DFT results

We ran BEEF-vdW on monoclinic MnS6F2 in C2/m (spins alternating (001) planes) and found that its magnetic moment per atom is 0.00 μ_B/atom.